Calculations on Zn₃TeS₂ (space group I2₁2₁2₁) (+1% isotropic strain within the (001) plane) with MACE-MPA-0 (machine-learned potential) yield a strain energy of 1.057 meV atom⁻¹ and a mean in-plane normal stress in the tension-positive convention of 0.798 GPa.
Calculations on CoBi₂O₆ (space group P3̄1m) (+1.6% uniaxial strain parallel to [0001]) with GGA-PBEsol yield a strain energy of 0.291 meV atom⁻¹.
Calculations on LiTlZrF₆ (space group P312) (under biaxial strain of +3% in the (0001) plane, other dimensions fixed) with AM05 yield a strain energy of 6.388 meV atom⁻¹ and a mean in-plane normal stress in the tension-positive convention of 1.733 GPa.
Calculations on CuAlS2 (space group P63/mmc) (+2.4% uniaxial strain along [11-20]) with r²SCAN yield a strain energy of 3.413 meV atom⁻¹ and a uniaxial stress σ (positive in tension) of 2.408 GPa.
With r²SCAN, we obtain for ordered In₀.₇₅Ga₀.₂₅P₀.₇₅As₀.₂₅ (space group Cm) (-1.2% isotropic strain within the (001) plane) a strain energy of 2.704 meV atom⁻¹ and a mean in-plane normal stress in the tension-positive convention of -1.464 GPa.
With r²SCAN+SOC, we obtain for Fr2AsCl5 (space group I4mm) (-0.75% biaxial strain in the (001) plane) a strain energy of 0.177 meV atom⁻¹ and a mean in-plane normal stress in the tension-positive convention of -0.104 GPa.
Calculations on In2Ga2PAs3 (space group R3m) (+1% biaxial strain in the (10-10) plane) with Hartree-Fock yield a strain energy of 2.834 meV atom⁻¹ and a mean in-plane normal stress in the tension-positive convention of 1.700 GPa.
With MACE-MPA-0+D3(BJ) (machine-learned potential), we obtain for PbTiF6 (space group Fm-3m) (+3% uniaxial strain along [001]) a strain energy of 5.984 meV atom⁻¹ and a uniaxial stress σ (positive in tension) of 2.798 GPa.
With PET-OMat-S (machine-learned potential), we obtain for Sc₄Au₃In (space group R3̄m) (+2% isotropic strain within the (101̄0) plane) a strain energy of 6.651 meV atom⁻¹ and a mean in-plane normal stress in the tension-positive convention of 2.554 GPa.
Calculations on calcium oxide (under biaxial strain of +1.6% in the (111) plane, other dimensions fixed) with r²SCAN+D3(BJ)-ATM yield a strain energy of 6.159 meV atom⁻¹ and a mean in-plane normal stress in the tension-positive convention of 4.375 GPa.
With rigid-ion Morse (force field), we obtain for LN-type zinc metastannate (+4.5% uniaxial strain parallel to [11̄00]) a strain energy of 16.06 meV atom⁻¹ and a uniaxial stress σ (positive in tension) of 10.19 GPa.
With GGA-PBEsol, we obtain for ilmenite lithium niobate (+1% isotropic strain within the (0001) plane) a strain energy of 2.169 meV atom⁻¹ and a mean in-plane normal stress in the tension-positive convention of 3.102 GPa.